compound & space group & system & theory & remark & result \\
\hline
ScAl & Pm-3m & unsupported 1.85-nm-thick nanosheet with (111) faces, made, 19 atomic layers, both faces Al-terminated, 300 K, current along [10-1] & RPBE on rescaled r²SCAN geometries & not checked against measurements & ballistic conductance per width 5.85 G₀/nm; ballistic conductance per cross-sectional area 0.242 ×10¹⁵ S/m²; ratio to the bulk's ballistic conductance per area 0.625; ratio to the bulk's conductivity (at the same constant relaxation time) 0.322 \\
3C-SiC & - & pair made of a B substitutional on Si and antisite C on the Si sublattice, 3C polytype, charge 0, spin 1/2, about Cs symmetry, nucleus: C with 4 Si at 1.88 to 1.89 Å, 2.94 Å from the atom with the most spin, mean of 2 alike & HSE & - & principal ¹³C hyperfine value (smallest in size) 10.5 MHz; principal ¹³C hyperfine value (middle in size) 10.7 MHz; principal ¹³C hyperfine value (largest in size) 22.6 MHz; core-polarization part of the isotropic ¹³C hyperfine coupling -4.03 MHz \\
•In≡P2O dangling bond with an added H, near the HfO2/InP(001) interface with In termination & - & 1.0 Å into the InP from interface 2, the lower cation-terminated (001) face of InP against HfO2 & r²SCAN & one site in one model; shallow levels aren't counted; a lower structure may be missing; a form with H as a separate proton is probably lower & stable charge across the gap of InP 0.00 e \\
monoclinic Ga2O3 & - & pair made of a Fe substitutional on Ga and a Li substitutional on Ga, charge 0, spin 5/2, on the Ga site with 4 O at a mean 1.84 Å and the Ga site with 6 O at a mean 2.00 Å, about C1 symmetry, nucleus: Li with 4 O at 1.81 to 2.00 Å, part of the defect, 3.27 Å from the atom with the most spin & DD-PBE0 on HSE06 geometries & - & isotropic ⁷Li hyperfine coupling a -0.27 MHz; axial ⁷Li hyperfine coupling b (A∥ = a + 2b) -0.67 MHz; quadrupole coupling eQVzz/h of ⁷Li 0.17 MHz; net spin on the atom (in its Voronoi cell) 0.000 electrons \\
OH-terminated α-Al2O3(0001) with terminal and bridging OH densities of 5.1 and 5.1 nm⁻², respectively & - & C atom (in C6H8N, which has no bond to the surface; bonded to H and 2 C; one of 5 alike) of reacted aniline (turned into C6H8N (with H from the slab, with no bond to the surface)), coverage 0.73 per nm² & PBEsol ΔSCF on r²SCAN+rVV10 geometries & other products may be lower & core-level C 1s binding energy (from the vacuum level of the adsorbate-free surface, calibrated to one measured line) 291.22 eV \\
(0001)-oriented wurtzite Al0.67Sc0.33N between shorted (110)-oriented molybdenum electrodes & - & 8 cation planes thick, ordered alloy with zigzag chains of the rarer cation, bcc Mo strained to fit the film, abrupt single-domain model, with Ru in place of the metal of the electrode's first plane at its top interface, at the bottom electrode & LDA on r²SCAN+rVV10 geometries & the same calculation in r2SCAN+rVV10 missed its lab check; an electrode reconstructed; includes any change in the interface's bonding & change in the electron barrier on polarization switching (pointing away from the electrode minus toward it) -0.25 eV \\
Ir(111), with a quarter layer of O in fcc hollows (2×2) & - & band of the umbrella of CH3 bonded to C (mixed with the C-C stretch of CH bonded to two C and Ru; bend of CH bonded to two C and Ru; one mode per cell) at the reacting site after the step Ru(EtCp)2 → C14H17Ru* + H* (Ru(EtCp)2 dissociates at a C-H bond of an ethyl's CH3), 1.0 nm² cell & rev-vdW-DF2 & not checked against measurements; the product may have lower forms & infrared intensity (per cell, field normal to the surface) 0.1 km/mol \\
amorphous In-Ga-Zn-O (In:Ga:Zn = 5:1:6) & - & Zn atom (bonded to 4 O; 3.41 Å from the defect) at an O vacancy (charge +2; the missing O was bonded to 1 In and 2 Zn; nearest metals In at 2.2 Å, Zn at 2.7 Å, Zn at 2.8 Å, Zn at 2.8 Å and Zn at 3.0 Å) & LAK on r²SCAN geometries & such values missed their lab check; a learned potential made the glass; includes a lasting rearrangement of the glass & quadrupole coupling C_Q of ⁶⁷Zn 22.6 MHz \\